Calculated properties

HISS gives V_{Hf} in polar orthorhombic hafnia in Pca21 (M_tot = 0 μ_B at q = -2, M_tot = 1 μ_B at q = -3, metastable state at q = -3) (remark: one charge is never the lowest (negative U)) a mass-weighted displacement ΔQ between the charge states (-2/-3) of 5.71 amu^½ Å and a largest displacement of an atom between the charge states (-2/-3) of 1.05 Å. r2SCAN+rVV10 with HSE06 band edges gives Ta on Cd's site in wurtzite CdS in P63mc (remark: a further charge may be stable) a highest stable charge of 3 e and a lowest stable charge of 0.00 e. r2SCAN+rVV10 gives an uncharged 180° domain wall in an SnS-type monolayer of SnTe (at +4% strain along the armchair axis with the other axis held, started between two rows, two walls per 10 cells) (remark: not checked against measurements; the wall may be at a saddle, and functionals differ widely) a wall energy (negative if stripes are preferred) of 46.20 meV/Å, a wall width (from the steepest gradient between rows) of 8.3 Å and a peak polar displacement between the walls as a share of the uniform layer's of 0.98. harmonic transition-state theory on rev-vdW-DF2 gives the reaction CH3CH2CH2* → CH3CHCH2* + H* on Ru(10-15) (remark: this method missed its lab check on barriers) a log10 of the forward rate constant in s⁻¹ (200 °C) of 12.9, a log10 of the forward rate constant in s⁻¹ (300 °C) of 12.9, a log10 of the forward rate constant in s⁻¹ (400 °C) of 12.9 and a log10 of the backward rate constant in s⁻¹ (300 °C, per site at unit coverages) of 6.8.